First-principles data

Formula & Space group & System & Functional & Remark & Result \\
\hline
(CH$_{3}$)$_{3}$CN adlayer on Si-terminated NbSi$_{2}$(10$\bar{1}$2) & - & 2.05 nm² cell & optB88-vdW//rev-vdW-DF2 & not checked against measurements & mean formation energy per adsorbate at 3.9 per nm², referenced to CH$_{4}$(g), NH$_{3}$(g) and H$_{2}$(g) 1.99 eV \\
Ge + Au system (two neutral atoms in free space) & - & lowest electronic state found, relative to the separate atoms & scalar-relativistic CCSD(T) & not checked against measurements & interaction energy at a separation of 1.5 Å 17.55 eV; interaction energy at a separation of 1.6 Å 9.698 eV; interaction energy at a separation of 1.8 Å 1.530 eV; interaction energy at a separation of 2 Å -1.621 eV; interaction energy at a separation of 2.2 Å -2.633 eV \\
the aqueous equilibrium [Hf(OH)2(H2O)6]²⁺ + C3H4O4 ⇌ [Hf(C3H2O4)(H2O)6]²⁺ + 2 H2O & - & ligand, in any protonation state: malonate & r2SCAN-D4/SMD//B3LYP-D4 with no outer waters & not checked against measurements, and ωB97M-V/SMD's mean absolute error on binding constants is 8.1 log units & base-10 logarithm of the equilibrium constant at 25 °C 6.1 \\
amorphous In-Ga-Zn oxide (In:Ga:Zn = 2:1:3) & - & O atom (neighbours Zn at 1.95 Å (which has 4 O), Zn at 2.01 Å (4 O), Zn at 2.08 Å (4 O), Ga at 2.10 Å (4 O); 2.51 Å from the defect) at an O vacancy (charge +1; the missing O was bonded to 2 In, 1 Ga and 1 Zn; nearest metals Ga at 1.8 Å, In at 2.3 Å, In at 2.4 Å, Zn at 2.5 Å and Ga at 3.2 Å) & r2SCAN meta-GGA & not checked against measurements; a learned potential made the glass; it may ionize in a larger cell; this form is never the stable one in HSE06 & ¹⁷O a$_{iso}$ -55.1 MHz; ¹⁷O hyperfine principal value (smallest in magnitude) -49.1 MHz; oxygen-17 principal hyperfine parameter A of intermediate magnitude -49.5 MHz; ¹⁷O HFC tensor principal value of greatest magnitude -66.8 MHz \\
SiH$_{2}$F$_{2}$* → SiH$_{2}$F* + F* step on the Si-terminated PtSi(011) slab (axes b < a < c) & - & - & optB88-vdW//rev-vdW-DF2 & not checked against measurements & reaction energy relative to isolated adsorbed species, without coadsorbate interactions -1.01 eV \\
clean (0001) surface of ruthenium & - & reaction Ru(EtCp)2 → C14H17Ru* + H* (by C-H scission; Ru(EtCp)2 = bis(ethylcyclopentadienyl)ruthenium) at a full inhibitor layer of bis(dimethylamino)dimethylsilane (bound by SiMe2(NMe2)2 → SiC6H17N2* + ½ H2; 1.9 per nm²), less one molecule per cell,, 1.57 nm² cell & optB88-vdW//r2SCAN+rVV10 & not checked against measurements & reaction energy with the products still adsorbed, referenced to the separated reactants -1.08 eV \\
polar orthorhombic (Pca21) HfO2 with Be on 6.25% of the cation sites and compensating vacancies on 3.12% of the O sites & - & stress-free, one quasi-random Hf30Be2O62 cell, uniform polarization reversal through the tetragonal structure & r2SCAN meta-GGA & not checked against measurements; the tetragonal structure is distorted & energy barrier to polarisation reversal, ΔE$_{b}$ 54.3 meV per formula unit; E$_{reversed}$ − E$_{initial}$ (dopants fixed in place) 30.3 meV per formula unit; ½ΔP on switching, c-axis component 42.7 μC/cm² \\
thermal ALD of iridium films on Ir(211) from IrF$_{6}$, with NH$_{3}$ as the second reactant & - & doses: 10 Pa for 2 s then 100 Pa for 10 s, with 5 s purges & a mean-field microkinetic model on RPBE//rev-vdW-DF2 (worse than guessing on published processes) & this model missed its lab check; every site acts as a step edge in the model; etching; that may be false, as this functional puts deposition too far uphill & net number of Ir atoms deposited per unit area per cycle at 100 °C -450 atoms/nm²; net number of Ir atoms deposited per unit area per cycle at 200 °C -5400 atoms/nm²; net number of Ir atoms deposited per unit area per cycle at 300 °C -4500 atoms/nm²; net number of Ir atoms deposited per unit area per cycle at 400 °C -4400 atoms/nm² \\
wurtzite AlN & #186 & Co$_{\mathrm{Al}}$ defect, with the pure elements as reservoirs & rev-vdW-DF2 with HSE06 band edges & not checked against measurements & ΔH$_{f}$ (E$_{F}$ = E$_{VBM}$ + E$_{g}$/2) 4.92 eV; thermodynamically stable charge state at E$_{F}$ = E$_{VBM}$ + E$_{g}$/2 -1 e \\
Ge–Ge bond scission by OH⁻ in water for the germanium model cluster Ge(GeH$_{3}$)$_{3}$–GeH$_{3}$ & - & 3 further explicit waters, etchant at 1 mol/L, direct path with no adduct & ωB97M-V/C-PCM//B3LYP-D4 & this method missed its lab check; ωB97M-V's barriers for Ge and SiGe are far above those from measured etch rates & Gibbs free energy barrier at 25 °C (largest rise from the reactants or any preceding minimum) 115.1 kJ mol⁻¹; log10 of the Eyring rate constant per bond (s⁻¹) at 25 °C and 1 M etchant -7.4 \\
OH-terminated amorphous HfO$_{2}$ (6.7 OH nm⁻²) & - & reaction Hf(NMe2)4 → HfC8H24N4(H)* (in which the surface's O-H bond parts, with what it took from the surface in brackets; Hf(NMe2)4 = tetrakis(dimethylamido)hafnium) at a full inhibitor layer of 1,2,4-triazole (bound by triazole + OH* → C2H2N3* + H2O; 4.2 per nm²), 1.19 nm² cell & optB88-vdW//r2SCAN+rVV10 & not checked against measurements; one patch of a glass that a learned potential made & transition-state energy relative to the separated reactants -0.99 eV; E$_{a}$ from the adsorbed state 0.51 eV; ΔE$_{TS}$, inhibited minus uninhibited surface, each at its best site 1.29 eV; reaction energy with the products still adsorbed, referenced to the separated reactants -2.30 eV \\
cubic GaAs & - & Na$_{\mathrm{i}}$ defect & r2SCAN with HSE06 band edges + a hydrogenic model with r2SCAN's band mass & a lower state may be missing; spin-orbit coupling matters here, and is left out & charge-state transition level (+1/0) referenced to the VBM 1.35 eV; charge-state transition level (+1/0) under the CBM 0.01 eV \\
LiNi2Sn & Fm-3m & r2SCAN structure & r2SCAN+SOC + Boltzmann transport with a constant mean free path & the same calculation in r2SCAN missed its lab check; the lattice has imaginary phonons at 295 K in one or more functionals & normal Hall coefficient at 295 K (low field, negative for n-type conduction) 0.091 ×10⁻¹⁰ m³/C \\
(100) surface of non-polar orthorhombic (Pbcn) Hf0.5Zr0.5O2 & - & with water at a chemical potential of -1.5 eV from a free molecule's energy at 0 K, lowest termination found & r2SCAN+rVV10 & this method missed its lab check & surface energy 1.60 J/m² \\
amorphous form of InGaZnO$_{4}$ & - & O atom (bonded to 2 In, 1 Ga and 1 Zn; 3.99 Å from the defect) at interstitial H (charge -1; as a hydroxyl; nearest metals Zn at 2.2 Å, Ga at 2.2 Å, Ga at 2.6 Å, Zn at 2.8 Å and In at 3.1 Å) & LAK on r2SCAN geometries & such values missed their lab check; a learned potential made the glass; metals trap two of the electrons, and in HSE06 such forms are almost never as stable as charge +1; includes a lasting rearrangement of the glass & ¹⁷O quadrupole coupling C_Q (eQV_zz/h) 3.23 MHz \\
the gas-phase dissociative electron attachment e⁻ + SeCl2 → SeCl⁻ + Cl & - & - & B2GP-PLYP-D3(BJ)//ωB97X-D3(BJ) & not checked against measurements & E$_{th}$ (thermochemical, 0 K) 0.02 eV \\
a single Ru adatom at a B step (with a triangular microfacet) of Cu(111) & - & - & r2SCAN+rVV10 & this method missed its lab check on metal adatoms; one such structure, met by chance & adsorption energy from the free atom, once it has entered or rearranged the surface -4.804 eV \\
the gas-phase reaction MoCp2H2 + H2 → MoCpH3 + CpH & - & - & transition-state theory on ωB97M-V//PBE0-D3(BJ) & not checked against measurements; the saddle lies below the separated products; unsure, as CCSD(T) disagrees; a ground state's spin is unsure; the products need a change of spin; oxidative addition wasn't searched & log10 k$_{eff}$ (s⁻¹) per molecule at 100 Pa co-reactant pressure and 200 °C -22.8; log10 k$_{eff}$ (s⁻¹) per molecule at 100 Pa co-reactant pressure and 300 °C -16.7; log10 k$_{eff}$ (s⁻¹) per molecule at 100 Pa co-reactant pressure and 400 °C -13.3 \\
clean GaN(10$\bar{1}$0) surface & - & surface Ga atom (bonded to 3 N, and to Cl of the adsorbate; 0.1 Å below the adsorbate-free surface's top heavy atom) beside reacted SiH2Cl2 (split into ClH2Si (on Ga and N) and Cl (on Ga)), coverage 1.01 per nm² & r2SCAN ΔSCF on r2SCAN+rVV10 geometries & its lab check passed, but had no case like this; its calibration, in a metal, may not carry over; other products may be lower & Ga 2p3/2 XPS peak position on a binding-energy scale zeroed at the adsorbate-free surface's vacuum level and calibrated with one measured line 1122.01 eV \\
the gas-phase dissociation SeH(SiH3) → SeH + SiH3 & - & - & ωB97M-V//ωB97X-D3(BJ) & not checked against measurements & bond dissociation energy (BDE) at 0 K 3.21 eV \\
adsorbate-free TiN(100) versus a-Si$_{3}$N$_{4}$ with coverages of 4.3 NH$_{2}$ nm⁻² and 4.3 NH nm⁻² & - & initial uptake of bis(ethylcyclopentadienyl)ruthenium after the inhibitor butanethiol (100 Pa; a layer with a one-molecule gap in each cell wherever it stays), precursor at 10 Pa & transition-state theory on optB88-vdW//r2SCAN+rVV10 (no better than guessing on published processes) & r2SCAN+rVV10 missed its lab check on sticking probabilities; first steps on ideal surfaces, not a film's selectivity; one patch of a glass that a learned potential made; the slab has a lower form; this approach missed its lab check on selectivity; uptake on Si3N4 is rough; uptake on TiN(100) is rough & log10(rate on TiN(100) / rate on Si$_{3}$N$_{4}$) at 150 °C -8.9; log10(rate on TiN(100) / rate on Si$_{3}$N$_{4}$) at 250 °C -7.1; log10(rate on TiN(100) / rate on Si$_{3}$N$_{4}$) at 350 °C -5.8 \\
clean TiN(100) surface & - & reaction Hf(NMe2)4 → C8H23HfN4* + H* (by C-H scission, on the surface's metal atoms; Hf(NMe2)4 = tetrakis(dimethylamido)hafnium) at a full inhibitor layer of bis(dimethylamino)dimethylsilane (bound by SiMe2(NMe2)2 → SiC4H12N* + C2H6N*; 1.1 per nm²), less one molecule per cell,, 1.78 nm² cell, gas at 10 Pa & transition-state theory on rev-vdW-DF2//r2SCAN+rVV10 & not checked against measurements; no path to this product was searched; with estimated vibrations & log10 of the net rate per site in s⁻¹ at 150 °C, ignoring competing reactions -15.8; log10 of the net rate per site in s⁻¹ at 250 °C, ignoring competing reactions -10.3; log10 of the net rate per site in s⁻¹ at 350 °C, ignoring competing reactions -6.7 \\
gaseous SbCl2(OEt) & - & name: dichloro(ethoxo)antimony & binary-encounter-Bethe (BEB) theory on Hartree-Fock orbitals with an ωB97M-V threshold & not checked against measurements & electron-impact total ionization cross section (TICS) at 12 eV 0.229 Å²; electron-impact total ionization cross section (TICS) at 15 eV 1.74 Å²; electron-impact total ionization cross section (TICS) at 20 eV 5.49 Å²; electron-impact total ionization cross section (TICS) at 30 eV 10.9 Å²; electron-impact total ionization cross section (TICS) at 50 eV 15.4 Å²; electron-impact total ionization cross section (TICS) at 70 eV 16.3 Å² \\
amorphous In-Ga-Zn oxide (In:Ga:Zn = 1:3:6) & - & 11 O atoms (those within 4 Å of the defect) at an O vacancy (charge +2; the missing O was bonded to 2 Ga and 2 Zn; nearest metals Zn at 2.4 Å, Ga at 2.4 Å, Zn at 2.5 Å, Ga at 3.0 Å and Zn at 3.1 Å) & r2SCAN meta-GGA & not checked against measurements; a learned potential made the glass; without the cell's charged background, about 0.2 eV higher per unit of positive charge & average initial-state O 1s BE shift vs. the same atoms in the defect-free cell 0.19 eV \\